| crystal | space group | system | method | work function Φ [eV] |
|---|---|---|---|---|
| Al2CuIr(110) | Cmme, No. 67 | 6.5 Å slab | PBE+rVV10L | 4.83 |